Simulation summary

amorphous B2O3–SiO2 (33.3 mol% B2O3, 66.7 mol% SiO2) / r2SCAN+rVV10 (remark: a learned potential made the glass) / density 2.016 g/cm³ / Young's modulus 35.546 GPa / mean coordination of the cations 3.500 / mean bond length 1.511 Å / formation energy -2.744 eV/atom
amorphous Ta2O5, B on Ta's site / HSE06 (remark: this method failed its lab check; a learned potential made the glass; the carrier often lies away from the defect) / standard deviation over sites of the transition level above valence band (-1/-2) 0.26 eV
amorphous Ta76Ti14Ge10 oxide / r2SCAN+rVV10 (remark: a learned potential made the glass) / density 7.021 g/cm³ / Young's modulus 106.753 GPa / mean coordination of the cations 5.586 / mean bond length 1.948 Å / formation energy -2.936 eV/atom
amorphous ZnO–SnO2–Ga2O3 (65.6 mol% ZnO, 31.8 mol% SnO2, 2.6 mol% Ga2O3) / r2SCAN+rVV10 (remark: a learned potential made the glass) / Cahill-Pohl minimum thermal conductivity at 300 K 0.98 W/(m K) / Cahill-Pohl minimum thermal conductivity at high temperature 1.1 W/(m K) / longitudinal speed of sound 5.30 km/s / transverse speed of sound 2.63 km/s